DFT results

* aqueous species AuCl3²⁻, trigonal planar, singlet: B3LYP-D4/C-PCM with no outer waters shortest bond length from Au to Cl 2.526 Å, longest bond length from Au to Cl 2.535 Å